monoclinic C9H12INO3 (P21) by HSE06 -> calculated band gap E_g 4.72 eV
orthorhombic La3ONTe2 (Pnma) by r2SCAN+rVV10 -> E_f -2.42 eV per atom